crystal; system; theory; remark; substitution energy E_sub [eV]
sphalerite (zinc sulfide); Mg incorporated on the Zn sublattice, 1 in 16; MS0; doubtful: it includes the strain energy of another functional's geometry; -1.5